Computed values

We ran DFT (LDA) on ditantalum pentoxide (Ta₂O₅) [Cmmm, no. 65] and found that its energy relative to the Pbam structure is -133.2 meV/atom.

When diniobium pentoxide (Nb₂O₅) [Pmmn, no. 59] is calculated with r²SCAN+rVV10 (remark: doubtful: it includes the strain energy of another functional's geometry), the energy relative to the Pbam structure is -107.5 meV/atom.

We ran CHGNet 0.3.0 (machine-learned potential) on Mn₂O₅Sr₂ [P4/mmm, no. 123] (relaxed from Cmmm) (remark: not the ground state) and found that its energy relative to the Pbam structure is 50.26 meV/atom.

We ran SevenNet-0 (machine-learned potential) on lead(II) zirconate (PbZrO₃) [Amm2, no. 38] and found that its energy relative to the Pbam structure is 6.19 meV/atom.